DFT results

BeSiN2 (beryllium silicon nitride) (space group No. 26) | DFT-r2SCAN | mean electron effective mass: 0.47 electron masses
(102)-oriented CoFe6Mn surface (space group No. 123) | DFT-r2SCAN | work function: 4.22 eV
Cu3Ni2Y (space group No. 191) | DFT-r2SCAN | mean energy of a set of vacancies: 1.58 eV
Be2HgS5Zn2 (space group No. 13), P(S) defect | the study of a defect (r2SCAN+rVV10, along one configuration coordinate) | defect's Huang-Rhys factor: 13.7 | room-temperature width of the acceptor's emission band: 0.40 eV
AlCrO4Zn (space group No. 74) | r2SCAN+U | largest atomic moment: 2.43 μB | magnetisation: 0.00 T | lead of parallel spins over the best other order: -14.5 meV per magnetic atom
LiGaSe2 (lithium gallium diselenide) (space group No. 26) | r2SCAN+rVV10 | net magnetic moment: 0.00 μB per atom
SSiTe (space group No. 14) | DD-RSH-CAM with spin-orbit coupling | calculated band gap: 3.07 eV
CuPTe2 (space group No. 15) | r2SCAN+rVV10 | volume: 26.4 Å³ per atom
InLaO5Ti (space group No. 62) | DFT-r2SCAN | bulk modulus: 123 GPa
Ge3Hf4Ta (space group No. 140) | DFT-PBEsol | net magnetic moment: 0.00 μB per atom
Mn2Co4AlSb (space group I41/amd) | DFT-r2SCAN | shear modulus: 108 GPa | Young's modulus: 272 GPa
CuZn2ScO4 (space group P-3m1) | DFT-r2SCAN | formation energy: -2.11 eV per atom
In2Li2Mg5O9 (space group No. 8) | G0W0 with the Bethe-Salpeter equation (from r2SCAN) (remark: estimated for the indirect exciton, with the direct one at 5.50 eV) | calculated optical gap by G0W0 and the Bethe-Salpeter equation: 5.26 eV
N9Sc5Zn6 (space group No. 166) | DFT (LDA) | shear modulus: 112 GPa | Young's modulus: 282 GPa
CaHfTe6Y2 (space group No. 12) | r2SCAN+rVV10 | calculated band gap: 0.98 eV
Cr8O32Pb7Pd (space group No. 1) | DFT-r2SCAN | calculated band gap: 1.84 eV
CaSnTe2 (space group R-3m) | r2SCAN+rVV10 | formation energy: -1.05 eV per atom
(100)-oriented In3MgN2Ni8 surface (space group No. 10), nonmagnetic calculation | DFT-r2SCAN | surface energy: 1.34 J/m²
UB2O6 (uranyl metaborate) (space group No. 15) | DFT-HSE06 | calculated least direct gap: 4.77 eV
CdGa4S4Se4Zn (space group No. 111) | DFT-r2SCAN | volume: 23.3 Å³ per atom
Y2C (space group R-3m) | DFT-PBEsol | net magnetic moment: 0.13 μB per atom
Ag2CdGeSe4 (space group No. 82) | r2SCAN+rVV10 | density: 5.72 g/cm³ | energy above competing phases: 11 meV/atom | cohesive energy: 3.16 eV/atom
ZnTa2O6 (space group R3) | DFT-PBEsol | net magnetic moment: 0.00 μB per atom
(100)-oriented B1 tantalum(IV) carbide surface | DFT-r2SCAN (remark: on (100), O next to Ta, H to C) | energy of H2O's fragments side by side in r2SCAN: -0.53 eV
Al5Bi4Ir3O18 (space group No. 3) | DFT-r2SCAN | volume: 12.9 Å³ per atom
CaSe2Sn (space group No. 166), neutral V(Se) defect | r2SCAN+rVV10 | change of the net moment by a vacancy: 0.00 μB
C23Si25 (space group No. 156) | DFT-r2SCAN | density: 3.17 g/cm³ | energy above competing phases: 91 meV/atom | cohesive energy: 6.28 eV/atom
Ba2CuTaNb2O10 (space group P4/mmm), (001) surface | DFT-r2SCAN | adsorption energy of H2O on a metal or metalloid ion: -0.94 eV | adsorption energy of NH3 on a metal or metalloid ion: -1.29 eV | adsorption energy of H2O on a metal or metalloid ion less that of NH3: 0.35 eV
B2BiHf4RbSe2 (space group No. 194) | r2SCAN+rVV10 | density: 9.78 g/cm³ | energy above competing phases: 86 meV/atom | cohesive energy: 5.79 eV/atom | states at Fermi level: 0.17 per eV per atom
PbB2O4 (lead metaborate) (space group No. 56) | DFT-r2SCAN | density: 5.74 g/cm³ | energy above competing phases: 30 meV/atom | cohesive energy: 6.03 eV/atom [experiment: PbB2O4 (phase not stated): density 5.598 g/cm³]
CaCu5-type LaNi5 (space group P6/mmm), (20-21) surface | DFT-r2SCAN | surface energy: 1.85 J/m²
(110)-oriented As3HfO16Sc3Si surface (space group No. 115) | DFT-r2SCAN | surface energy: 1.05 J/m²